{"compound": "monoclinic HfO2", "system": "In–Li defect pair (In_Hf–Li_i), charge +1, spin 1/2, about C1 symmetry, nucleus: O with 2 Hf at 2.06 to 2.13 Å, 1 Li at 2.13 Å and 1 In at 2.15 Å, 4.95 Å from the atom with the most spin", "method": "DD-PBE0 on HSE06 geometries", "remark": "the sign means little, as η is near 1", "¹⁷O quadrupolar coupling constant CQ [MHz]": -2.32}